{"compound": "Ta3Pt3Cu4", "space_group": "#156", "method": "PBEsol", "formation energy [eV per atom]": 0.0}
{"compound": "MgMnCuPt", "space_group": "#216", "method": "LDA", "remark": "not the ground state", "net magnetic moment [μB per atom]": 0.9}
{"compound": "Sc3Ti5P8", "space_group": "#166", "method": "PET-OMat-S (machine-learned potential)", "remark": "without LO-TO splitting", "highest zone-center phonon frequency [cm⁻¹]": 362}
{"compound": "La2FeRhGe4", "space_group": "#38", "system": "+0.75% biaxial strain in the (010) plane", "method": "r2SCAN", "energy relative to the unstrained cell [meV/atom]": 1.079, "mean in-plane stress, positive in tension [GPa]": 1.307}
{"compound": "V2MoSn", "space_group": "#40", "system": "+0.75% biaxial strain in the (010) plane", "method": "PBEsol", "volume [Å³ per atom]": 15}
{"compound": "Sc6P2SbAs3", "space_group": "Cm", "method": "PBEsol", "calculated band gap [eV]": 0.0}
{"compound": "Al5PSb4", "space_group": "I-4", "method": "r2SCAN", "hole mass (harmonic mean over directions) [m_e]": 0.262}
{"compound": "TiAgGa", "space_group": "#194", "method": "PBEsol+DMFT", "largest lasting moment of a d shell in the paramagnet [μB]": 0.425, "largest instantaneous moment of a d shell [μB]": 1.713, "mass enhancement of the quasiparticles": 1.355}
{"compound": "SnPt2O6", "space_group": "#12", "method": "HLE16", "remark": "doubtful", "hole mass (harmonic mean over directions) [m_e]": 3.082}
{"compound": "Cs4Au2AsSb", "space_group": "#38", "method": "LDA", "calculated band gap [eV]": 1.0}
{"compound": "α-tetrathiafulvalene (C6H4S4)", "space_group": "P21/c", "system": "+0.5% biaxial strain in the (001) plane", "method": "r²SCAN+D4", "calculated band gap [eV]": 1.5}
{"compound": "BaSrHfS4", "space_group": "#65", "method": "HSE06", "density [g/cm³]": 4.724, "mean distance to the nearest neighbour [Å]": 2.632, "lattice constant a [Å]": 6.966, "lattice constant b [Å]": 15.41, "lattice constant c [Å]": 6.967}